First-principles data

Crystal & Symmetry & Functional & Largest atomic spin magnetic moment [μ_B] \\
\hline
Li$_{4}$Fe$_{3}$NiO$_{8}$ & R$\bar{3}$m & DFT-PBEsol & 1.205 \\